First-principles data

ωB97M-V//ωB97X-D3(BJ) predicts that gaseous Sn(NEtMe)3 (name: tris(ethylmethylamido)tin) (remark: the ion is at best metastable) has an energy change of the cation on relaxation from the neutral geometry of -0.69 eV. ωB97M-V//ωB97X-D3(BJ) gives gaseous BMe2Br (name: bromodimethylborane) an energy change of the cation on relaxation from the neutral geometry of -0.11 eV. ωB97M-V//ωB97X-D3(BJ) gives gaseous Te(SiMe3) (name: (trimethylsilyl)tellurium) an energy change of the cation on relaxation from the neutral geometry of -0.22 eV and an energy of the relaxed anion relative to the anion at the neutral geometry of -0.14 eV. ωB97M-V//ωB97X-D3(BJ) predicts that gaseous HfMe(OMe) (name: methoxo(methyl)hafnium) has an energy change of the cation on relaxation from the neutral geometry of -0.36 eV and an energy of the relaxed anion relative to the anion at the neutral geometry of -0.09 eV. ωB97M-V//ωB97X-D3(BJ) gives gaseous V(OH) (name: hydroxovanadium) an energy change of the cation on relaxation from the neutral geometry of -0.13 eV and an energy of the relaxed anion relative to the anion at the neutral geometry of -0.03 eV. ωB97M-V//ωB97X-D3(BJ) gives gaseous Hthd (name: 2,2,6,6-tetramethyl-3,5-heptanedione (enol)) an energy change of the cation on relaxation from the neutral geometry of -0.32 eV. ωB97M-V//ωB97X-D3(BJ) predicts that gaseous Me2O (name: dimethyl ether) has an energy change of the cation on relaxation from the neutral geometry of -0.19 eV. ωB97M-V//ωB97X-D3(BJ) gives gaseous InH3(SMe2) (name: (dimethyl sulfide)trihydridoindium) (remark: DFT may falsely share the charge between the ion's pieces) a cation relaxation energy, E(relaxed) − E(at neutral geometry), for a cation in loosely bound fragments of -1.38 eV. ωB97M-V//ωB97X-D3(BJ) gives gaseous Mo(NtBu)2Cl2 (name: bis(tert-butylimido)dichloromolybdenum) an energy change of the cation on relaxation from the neutral geometry of -0.63 eV and an energy of the relaxed anion relative to the anion at the neutral geometry of -0.65 eV. ωB97M-V//ωB97X-D3(BJ) gives gaseous Ni(CO)(PH3) (name: carbonyl(phosphine)nickel) an energy change of the cation on relaxation from the neutral geometry of -0.36 eV. ωB97M-V//ωB97X-D3(BJ) gives gaseous TiH3Cl (name: chlorotrihydridotitanium) an E(cation, rearranged minimum) − E(cation, neutral geometry) of -3.91 eV and an energy of the relaxed anion relative to the anion at the neutral geometry of -0.35 eV. ωB97M-V//ωB97X-D3(BJ) gives gaseous GaCl2(dmae) (name: dichloro(2-dimethylaminoethoxo)gallium) an energy change of the cation on relaxation from the neutral geometry of -0.62 eV. ωB97M-V//ωB97X-D3(BJ) predicts that gaseous Al(iBu)Cl2 (name: dichloro(isobutyl)aluminium) has an energy change of the cation on relaxation from the neutral geometry of -0.93 eV. ωB97M-V//ωB97X-D3(BJ) predicts that gaseous NbH4 (name: niobium tetrahydride) has an E(cation, rearranged minimum) − E(cation, neutral geometry) of -0.82 eV and an energy of the relaxed anion relative to the anion at the neutral geometry of -0.15 eV. ωB97M-V//ωB97X-D3(BJ) gives gaseous GeMe2(OMe)2 (name: dimethoxydimethylgermane) an energy change of the cation on relaxation from the neutral geometry of -0.73 eV. ωB97M-V//ωB97X-D3(BJ) gives gaseous SiHF2 (name: difluorosilyl radical) an energy change of the cation on relaxation from the neutral geometry of -1.26 eV and an energy of the relaxed anion relative to the anion at the neutral geometry of -0.63 eV. ωB97M-V//ωB97X-D3(BJ) predicts that gaseous TiI2 (name: titanium diiodide) has an energy change of the cation on relaxation from the neutral geometry of -0.26 eV. ωB97M-V//ωB97X-D3(BJ) gives gaseous Re(OH)4 (name: tetrahydroxorhenium) (remark: spin-contaminated) an energy change of the cation on relaxation from the neutral geometry of -1.49 eV. ωB97M-V//ωB97X-D3(BJ) predicts that gaseous GaCl(NH2) (name: amidochlorogallium) has an energy change of the cation on relaxation from the neutral geometry of -1.33 eV and an energy of the relaxed anion relative to the anion at the neutral geometry of -0.59 eV. ωB97M-V//ωB97X-D3(BJ) predicts that gaseous RhCp(OH2) (name: aqua(cyclopentadienyl)rhodium) has an energy change of the cation on relaxation from the neutral geometry of -0.36 eV and a ΔE for relaxation of the anion from the neutral geometry to a weakly bound fragment complex of -0.26 eV. ωB97M-V//ωB97X-D3(BJ) predicts that gaseous Ge(CH2tBu)Cl3 (name: trichloro(neopentyl)germane) (remark: the ion is at best metastable) has an energy change of the cation on relaxation from the neutral geometry of -0.73 eV. ωB97M-V//ωB97X-D3(BJ) predicts that gaseous AlH(NMe2) (name: (dimethylamido)hydridoaluminium) has an energy change of the cation on relaxation from the neutral geometry of -0.90 eV and an energy of the relaxed anion relative to the anion at the neutral geometry of -0.35 eV. ωB97M-V//ωB97X-D3(BJ) predicts that gaseous SiF3(NiPr2) (name: (diisopropylamino)trifluorosilane) has an energy change of the cation on relaxation from the neutral geometry of -0.49 eV. ωB97M-V//ωB97X-D3(BJ) predicts that gaseous OsCl3 (name: osmium trichloride) has an energy change of the cation on relaxation from the neutral geometry of -0.56 eV and an energy of the relaxed anion relative to the anion at the neutral geometry of -0.47 eV. ωB97M-V//ωB97X-D3(BJ) gives gaseous SiEt (name: ethylsilicon) an energy change of the cation on relaxation from the neutral geometry of -0.23 eV and an energy of the relaxed anion relative to the anion at the neutral geometry of -0.07 eV. ωB97M-V//ωB97X-D3(BJ) predicts that gaseous Nb(NH2) (name: amidoniobium) has an energy change of the cation on relaxation from the neutral geometry of -0.03 eV and an energy of the relaxed anion relative to the anion at the neutral geometry of -0.01 eV. ωB97M-V//ωB97X-D3(BJ) gives gaseous Rh(NMe2)3 (name: tris(dimethylamido)rhodium) (remark: a structure keeps a stray imaginary mode) an energy change of the cation on relaxation from the neutral geometry of -0.05 eV. ωB97M-V//ωB97X-D3(BJ) predicts that gaseous Hf(SiH3)4 (name: tetrakis(silyl)hafnium) has an E(cation, rearranged minimum) − E(cation, neutral geometry) of -2.28 eV and an energy of the relaxed anion relative to the anion at the neutral geometry of -0.26 eV. ωB97M-V//ωB97X-D3(BJ) gives gaseous SiH2(PH3) (name: dihydrido(phosphine)silicon) an energy change of the cation on relaxation from the neutral geometry of -0.64 eV. ωB97M-V//ωB97X-D3(BJ) predicts that gaseous GeH2(OH) (name: dihydrido(hydroxo)germanium) has an energy change of the cation on relaxation from the neutral geometry of -1.05 eV and an energy of the relaxed anion relative to the anion at the neutral geometry of -0.72 eV. ωB97M-V//ωB97X-D3(BJ) gives gaseous ZrCl3(Me-amd) (name: trichloro(N,N'-dimethylacetamidinato)zirconium) an energy change of the cation on relaxation from the neutral geometry of -0.41 eV and an energy of the relaxed anion relative to the anion at the neutral geometry of -0.39 eV. ωB97M-V//ωB97X-D3(BJ) predicts that gaseous GaCl2(NEt2) (name: dichloro(diethylamido)gallium) has an energy change of the cation on relaxation from the neutral geometry of -0.45 eV.